DFT results

At the DFT-PBEsol level, the (10-10) facet of trigonal Cs2LaAgI6 [P-3m1] (21.7 Å thick layer) shows an avg. NN distance rNN of 3.225 angstrom, a slab thickness between the outermost nuclei of 19.52 angstrom and a minimum distance between any two atoms of 2.919 angstrom.
At the DFT-PBEsol level, the (001) surface of NiV2S4 [C2/m] (10.4 Å film) shows an avg. NN distance rNN of 2.170 angstrom, a slab thickness between the outermost nuclei of 9.850 angstrom and a minimum distance between any two atoms of 2.105 angstrom.
According to DFT (r2SCAN), the (0 1 0) facet of monoclinic Y5ZrSb6 [C2/m] (19.3 Å thick layer) has an avg. NN distance rNN of 3.009 angstrom, a slab thickness between the outermost nuclei of 17.56 angstrom and a minimum distance between any two atoms of 2.939 angstrom.
According to hybrid DFT (HSE06), the (0 0 1) facet of orthorhombic bismuth oxysulfide (Bi2O2S) [Pnnm] (7.6 Å thick layer) has an avg. NN distance rNN of 2.252 angstrom, a slab thickness between the outermost nuclei of 6.071 angstrom and a minimum distance between any two atoms of 2.070 angstrom.
According to hybrid DFT (HSE06), the (0 0 1) facet of cubic hafnium disulphide (HfS2) [Fd-3m] (10.2 Å thick layer) has an avg. NN distance rNN of 2.475 angstrom, a slab thickness between the outermost nuclei of 8.151 angstrom and a minimum distance between any two atoms of 2.428 angstrom.
At the DFT (r2SCAN) level, the (1 0 0) facet of tetragonal Nb4N5 [I4/m] (3.4 Å thick layer) shows an avg. NN distance rNN of 1.994 angstrom, a slab thickness between the outermost nuclei of 2.836 angstrom and a minimum distance between any two atoms of 1.882 angstrom.
According to DFT (r2SCAN), the (0 0 1) facet of orthorhombic YGeBi [Cmcm] (10.4 Å thick layer) has an avg. NN distance rNN of 2.902 angstrom, a slab thickness between the outermost nuclei of 9.213 angstrom and a minimum distance between any two atoms of 2.459 angstrom.
At the DFT-PBEsol level, the (0 1 0) facet of triclinic Au3Ge2 [P-1] (15.8 Å thick layer) shows an avg. NN distance rNN of 2.581 angstrom, a slab thickness between the outermost nuclei of 14.30 angstrom and a minimum distance between any two atoms of 2.520 angstrom.
According to DFT (r2SCAN), the (110) surface of NbCoNiAl [F-43m] (10.4 Å film) (remark: doubtful) has an avg. NN distance rNN of 2.513 angstrom, a slab thickness between the outermost nuclei of 8.474 angstrom and a minimum distance between any two atoms of 2.433 angstrom.
According to hybrid DFT (HSE06), the (0 1 0) facet of monoclinic InGa4AlSb6 [Cm] (13.1 Å thick layer) has an avg. NN distance rNN of 2.654 angstrom, a slab thickness between the outermost nuclei of 11.75 angstrom and a minimum distance between any two atoms of 2.606 angstrom.
At the DFT-PBEsol level, the (0 1 0) facet of orthorhombic MnCo2 [Cmcm] (12.7 Å thick layer) shows an avg. NN distance rNN of 2.387 angstrom, a slab thickness between the outermost nuclei of 11.24 angstrom and a minimum distance between any two atoms of 2.378 angstrom.
At the DFT (r2SCAN) level, the (1 0 1) facet of tetragonal CuSn4 [P4/nbm] (8.6 Å thick layer) shows an avg. NN distance rNN of 2.664 angstrom, a slab thickness between the outermost nuclei of 6.745 angstrom and a minimum distance between any two atoms of 2.603 angstrom.
At the hybrid DFT (HSE06) level, the (1 1 0) facet of tetragonal Pb4SnS5 [I4/m] (13.1 Å thick layer) shows an avg. NN distance rNN of 2.673 angstrom, a slab thickness between the outermost nuclei of 11.81 angstrom and a minimum distance between any two atoms of 2.599 angstrom.
At the DFT (r2SCAN) level, the (0 0 1) facet of tetragonal Sr4Ag [I4/m] (8.1 Å thick layer) shows an avg. NN distance rNN of 3.340 angstrom, a slab thickness between the outermost nuclei of 6.195 angstrom and a minimum distance between any two atoms of 3.242 angstrom.
According to hybrid DFT (HSE06), the (11-20) facet of hexagonal KYO2 [P63/mmc] (6.9 Å thick layer) has an avg. NN distance rNN of 2.257 angstrom, a slab thickness between the outermost nuclei of 6.601 angstrom and a minimum distance between any two atoms of 2.103 angstrom.
According to DFT (r2SCAN), the (10-10) surface of In3P2As [P63mc] (7.3 Å film) has an avg. NN distance rNN of 2.528 angstrom, a slab thickness between the outermost nuclei of 5.564 angstrom and a minimum distance between any two atoms of 2.457 angstrom.
At the DFT (r2SCAN) level, the (0 0 1) facet of orthorhombic Ti2MoGe6 [C222] (6.7 Å thick layer) shows an avg. NN distance rNN of 2.626 angstrom, a slab thickness between the outermost nuclei of 4.655 angstrom and a minimum distance between any two atoms of 2.583 angstrom.
At the r²SCAN+D3(BJ) level, a sheet of monoclinic Hf4VS8Se2 [Cm] (number of layers: 1) shows an avg. NN distance rNN of 2.494 angstrom, a geometric thickness (center to center of the outermost atoms) of 3.230 angstrom, a lattice parameter a of 3.628 angstrom and a b of 31.04 angstrom.
At the DFT (r2SCAN) level, the (110) surface of Ti2RuAu [P4/mmm] (10.7 Å film) shows an avg. NN distance rNN of 2.624 angstrom, a slab thickness between the outermost nuclei of 8.678 angstrom and a minimum distance between any two atoms of 2.504 angstrom.
According to DFT (r2SCAN), the (0 0 1) facet of tetragonal FeRh4 [I4/mmm] (9.2 Å thick layer) (remark: not the ground state; doubtful) has an avg. NN distance rNN of 2.640 angstrom, a slab thickness between the outermost nuclei of 7.298 angstrom and a minimum distance between any two atoms of 2.630 angstrom.
According to DFT (r2SCAN), the (10-10) surface of Ba2Pd6GaAs [R-3m] (7.6 Å film) has an avg. NN distance rNN of 2.583 angstrom, a slab thickness between the outermost nuclei of 6.659 angstrom and a minimum distance between any two atoms of 2.310 angstrom.
According to DFT-PBEsol, the (1 1 0) facet of monoclinic Cu7Al3 [C2/m] (3.6 Å thick layer) has an avg. NN distance rNN of 2.429 angstrom, a slab thickness between the outermost nuclei of 2.129 angstrom and a minimum distance between any two atoms of 2.424 angstrom.
At the DFT-PBEsol level, a (100) film of TiAu (≈14 Å thick, Au → Pt substitution at the outermost Au sites) shows an avg. NN distance rNN of 2.715 angstrom, a geometric thickness (center to center of the outermost atoms) of 11.53 angstrom and a distance from a substituent to the closest unsubstituted atom of the slab of 2.581 angstrom.
At the DFT-PBEsol level, a (110) film of Ti3WRu2 (about 9 Å thick, with Ir for the outermost Ru) shows an avg. NN distance rNN of 2.604 angstrom, a geometric thickness (center to center of the outermost atoms) of 6.615 angstrom and a distance from a substituent to the closest unsubstituted atom of the slab of 2.527 angstrom.